| Compound | Symmetry | Theory | Result |
|---|---|---|---|
| Sr2ZnAl | R3m | r²SCAN+rVV10 | density 3.16 g/cm^3; energy relative to competing phases 18 meV atom⁻¹; crystal binding energy relative to isolated atoms 2.53 eV atom⁻¹; Fermi-level density of states 0.83 per eV per atom |
| LuMoO4 | P-1 | r2SCAN | density 7.37 g/cm^3; energy relative to competing phases 70 meV atom⁻¹; crystal binding energy relative to isolated atoms 6.35 eV atom⁻¹ |
| Ba2Zr3S8 | C2/m | r2SCAN | density 3.70 g/cm^3; energy relative to competing phases 32 meV atom⁻¹; crystal binding energy relative to isolated atoms 5.47 eV atom⁻¹ |
| Li2MgO2 | P-3m1 | r2SCAN | density 2.77 g/cm^3; energy relative to competing phases 31 meV atom⁻¹; crystal binding energy relative to isolated atoms 4.45 eV atom⁻¹ |
| Ba3Mn2TiO9 | R-3m | r²SCAN+U | density 5.95 g/cm^3 |
| Ti3N2 | R-3c | r2SCAN | density 5.12 g/cm^3; energy relative to competing phases 56 meV atom⁻¹; crystal binding energy relative to isolated atoms 6.34 eV atom⁻¹; Fermi-level density of states 0.39 per eV per atom |
| Ca3FeSi2O8 | Pmc21 | r²SCAN+U | density 3.32 g/cm^3; energy relative to competing phases 47 meV atom⁻¹ |
| CaBi2 | Cmcm | r2SCAN | density 8.13 g/cm^3; energy relative to competing phases 8 meV atom⁻¹; crystal binding energy relative to isolated atoms 2.83 eV atom⁻¹; Fermi-level density of states 0.29 per eV per atom |
| Mg2Al4Ge5O18 | Cccm | r2SCAN | density 3.13 g/cm^3; energy relative to competing phases 52 meV atom⁻¹; crystal binding energy relative to isolated atoms 5.52 eV atom⁻¹ |
| Y2AsO | Pmmn | r2SCAN | density 5.32 g/cm^3; energy relative to competing phases 44 meV atom⁻¹; crystal binding energy relative to isolated atoms 5.96 eV atom⁻¹; Fermi-level density of states 0.33 per eV per atom |
| Cu2InGaS4 | I-42m | r2SCAN | density 4.61 g/cm^3; energy relative to competing phases 3 meV atom⁻¹; crystal binding energy relative to isolated atoms 3.77 eV atom⁻¹ |
| YHfNi | P4/nmm | r²SCAN+rVV10 | density 8.50 g/cm^3; energy relative to competing phases 29 meV atom⁻¹; crystal binding energy relative to isolated atoms 5.62 eV atom⁻¹; Fermi-level density of states 0.96 per eV per atom |
| YGaN2 | Pna21 | r2SCAN | density 5.41 g/cm^3; energy relative to competing phases 181 meV atom⁻¹; crystal binding energy relative to isolated atoms 5.26 eV atom⁻¹ |
| Ag2HgSnSeS3 | Cm | r2SCAN | density 5.78 g/cm^3; energy relative to competing phases 6 meV atom⁻¹; crystal binding energy relative to isolated atoms 2.91 eV atom⁻¹ |
| Ti2VO6 | P42/mnm | r²SCAN+U | density 4.37 g/cm^3; energy relative to competing phases 21 meV atom⁻¹ |
| MgZn3Se4 | P-43m | r2SCAN | density 4.71 g/cm^3; energy relative to competing phases 14 meV atom⁻¹; crystal binding energy relative to isolated atoms 3.02 eV atom⁻¹ |
| Mg2Ag6Sb | P42/mnm | r2SCAN | density 8.20 g/cm^3; energy relative to competing phases 67 meV atom⁻¹; crystal binding energy relative to isolated atoms 2.68 eV atom⁻¹; Fermi-level density of states 0.22 per eV per atom |
| SbTeCl | P3m1 | r2SCAN | density 4.83 g/cm^3; energy relative to competing phases 1 meV atom⁻¹; crystal binding energy relative to isolated atoms 2.57 eV atom⁻¹ |
| Li2MgGeTe4 | I-4 | r²SCAN+rVV10 | density 4.17 g/cm^3; energy relative to competing phases 25 meV atom⁻¹; crystal binding energy relative to isolated atoms 3.09 eV atom⁻¹ |
| SrPbO2 | P21/c | r2SCAN | density 7.60 g/cm^3; energy relative to competing phases 26 meV atom⁻¹; crystal binding energy relative to isolated atoms 4.66 eV atom⁻¹ |
| CaSnF4 | P4/mmm | r2SCAN | density 4.36 g/cm^3; energy relative to competing phases 88 meV atom⁻¹; crystal binding energy relative to isolated atoms 4.72 eV atom⁻¹ |
| Ca2CuIn3 | P3m1 | r2SCAN | density 5.41 g/cm^3; energy relative to competing phases 86 meV atom⁻¹; crystal binding energy relative to isolated atoms 2.95 eV atom⁻¹; Fermi-level density of states 0.46 per eV per atom |
| FeSi-type PdGa | - | r2SCAN | density 9.92 g/cm^3; energy relative to competing phases -75 meV atom⁻¹; crystal binding energy relative to isolated atoms 4.13 eV atom⁻¹; Fermi-level density of states 0.26 per eV per atom |
| V5GeB2 | I4/mcm | r²SCAN+rVV10 | density 6.44 g/cm^3; energy relative to competing phases -27 meV atom⁻¹; crystal binding energy relative to isolated atoms 5.84 eV atom⁻¹; Fermi-level density of states 0.43 per eV per atom |